DFT results

When the oxygen interstitial (O_i) in the vicinity of the SiO2–4H-SiC(11-20) interface (1.7 Å into the 4H-SiC from interface 2, bonded to 3 Si at charge +2, bonded to 1 C + 1 Si at charge -2) is calculated with HSE (remark: one site in one model; includes a wider rearrangement of the stack; the defect moves or rebonds away from this site; not converged with the cell's size; this method missed its lab check), the +2/0 trap level above the valence band edge of 4H-SiC is 0.83 eV, the (+2/0) level below EC of 4H-SiC is 2.30 eV, the (+2/0) charge transition level above the a-SiO2 VBM is 2.94 eV and the EC − Et (+2/0, a-SiO2) is 4.53 eV.